Task: estimate the DFT (PBEsol) result for Al2Te3 in I41md (+3.6% uniaxial strain along [110], other dimensions held).
Answer: E(ε) − E(0) 4.668 meV atom⁻¹ and axial stress under uniaxial loading (tensile positive) 1.202 GPa

Task: estimate the r2SCAN meta-GGA result for Cu2Sb-type AlMnGe in P4/nmm (under uniaxial strain of -0.5% in the [100] direction) (remark: doubtful).
Answer: E(ε) − E(0) 0.160 meV atom⁻¹ and axial stress under uniaxial loading (tensile positive) -0.605 GPa

Task: estimate the DFT (PBEsol) result for ordered CdS₀.₈Se₀.₂ in I4/m (under uniaxial strain of +2% in the [001] direction).
Answer: E(ε) − E(0) 2.447 meV atom⁻¹ and axial stress under uniaxial loading (tensile positive) 2.048 GPa

Task: estimate the EAM (force field) result for Au₃Co₂Ti₃ in P6̄2m ([112̄0]–[0001] shear strain: +3.38%).
Answer: E(ε) − E(0) 2.581 meV atom⁻¹ and shear stress 1.505 GPa

Task: estimate the PET-OMat-S (machine-learned potential) result for In₄Ag₅Ni in C2/m ((001)-plane biaxial strain: -1.2%).
Answer: E(ε) − E(0) 1.410 meV atom⁻¹ and avg. in-plane stress (+ = tension) -0.862 GPa

Q: What does r2SCAN meta-GGA give for scheelite-type WBaO₄ ([001]–[110] shear strain: +4.5%)?
A: The E(ε) − E(0) is 3.052 meV atom⁻¹ and the shear stress is 1.271 GPa.

Task: estimate the PET-MAD-S 1.6 (machine-learned potential) result for Pb₃MgS₃Se in R3m ((0001) plane strained biaxially by +4.5%, remaining dimensions unchanged).
Answer: E(ε) − E(0) 36.53 meV atom⁻¹ and avg. in-plane stress (+ = tension) 4.753 GPa

Task: estimate the PET-OMat-S (machine-learned potential) result for MoTa₇ in I4/mmm ((001)-plane biaxial strain: +1.5%).
Answer: E(ε) − E(0) 4.221 meV atom⁻¹ and avg. in-plane stress (+ = tension) 2.529 GPa

Task: estimate the SevenNet-l3i5 (machine-learned potential) result for SnSbSe₂ in P2₁/m ((001)-plane biaxial strain: -0.5%).
Answer: E(ε) − E(0) 0.106 meV atom⁻¹ and avg. in-plane stress (+ = tension) -0.124 GPa

Task: estimate the HSE06 hybrid DFT result for Sb₄Te₃ in R3̄m (under uniaxial strain of -3% in the [112̄0] direction).
Answer: E(ε) − E(0) 5.389 meV atom⁻¹ and axial stress under uniaxial loading (tensile positive) -1.722 GPa

Task: estimate the SOGGA result for Sn6Ge5Si5 in P3m1 (+1% biaxial strain in the (0001) plane).
Answer: E(ε) − E(0) 2.143 meV atom⁻¹ and avg. in-plane stress (+ = tension) 1.413 GPa

Task: estimate the PET-OMat-S (machine-learned potential) result for FeTa₆P₂ in P6̄2m ([11̄00]–[112̄0] shear strain: +2.25%).
Answer: E(ε) − E(0) 2.337 meV atom⁻¹ and shear stress 2.175 GPa